{"compound": "cubic PtAl(100)/orthorhombic SrY₂O₄(001)", "method": "r2SCAN+rVV10", "shortest distance across the interface [Å]": 1.81, "interfacial dipole energy [eV]": 1.64}
{"compound": "tetragonal AlInP₂(001) [zincblende (100)]/monoclinic HfSe₃(001)", "method": "r2SCAN+rVV10", "work of interfacial separation [J/m²]": 0.35, "shortest distance across the interface [Å]": 2.73, "interfacial dipole energy [eV]": -0.54}